First-principles data

Compound & Case & Functional & Remark & Result \\
\hline
capture of a free electron by vapor-phase CrO$_2$(OH) with dissociation to CrO$_2$⁻ + OH & - & r2SCAN-D4//ωB97X-D3(BJ) & not checked against measurements; the double hybrid and the other functionals disagree & thermodynamic threshold (T = 0 K) 1.87 eV \\
non-crystalline In–Ga–Zn oxide with [In]:[Ga]:[Zn] = 4:1:1 & O atom (bonded to 2 In and 2 Ga; 3.60 Å from the defect) at interstitial H (charge +1; as a hydroxyl; nearest metals In at 2.4 Å, In at 2.6 Å, In at 2.7 Å, Zn at 2.7 Å and In at 3.1 Å) & LAK on r2SCAN geometries & such values missed their lab check; a learned potential made the glass & ¹⁷O quadrupole coupling C_Q (eQV_zz/h) 3.91 MHz \\